DFT results

At the PBEsol level, the band of the bend of SiH bonded to three Si (2 modes per cell) at the reacting site after the step NH3(g) → NH2* + H* (at two bonded surface atoms (bare Si and bare Si)) on (110)-oriented silicon with hydrogen surface termination outside the reaction site (1.3 nm² surface cell) (remark: not checked against measurements; the product may have lower forms; rough, from few k-points) shows an infrared intensity (per cell, summed over both in-plane directions) of 490 km/mol. According to rev-vdW-DF2, the band of the rock of CH3 bonded to Si (mixed with the motion of the slab's own bonds; antisymmetric Si-C stretch of CH3 bonded to Si; the 3rd highest in wavenumber of 3 such; one mode per cell) at the reacting site after the step O-H* + O-SiMe2(NMe2)* → (O)2SiMe2* + HNMe2 (earlier: SiMe2(NMe2)2 binds at O-H and loses NMe2 as HNMe2) on SiO2 (amorphous, surface OH: 4.1 nm⁻²) (1.5 nm² surface cell) (remark: not checked against measurements; one small patch, and a learned potential made the glass; the product may have lower forms; less sure, as it couples to atoms that were held) has an infrared intensity (per cell, field normal to the surface) of 1.8 km/mol. According to HSE06-D3(BJ), the band of the antisymmetric deformation of CH3 bonded to Si (4 modes per cell) at the reacting site after the step N-H* + SiMe3Cl → N-SiMe2Cl* + CH4 on β-Si3N4(0001) with 6.0 NH2 and 6.0 NH per nm² (1.5 nm² cell) (remark: not checked against measurements; the product may have lower forms) has an infrared intensity (per cell, field normal to the surface) of 6.7 km/mol.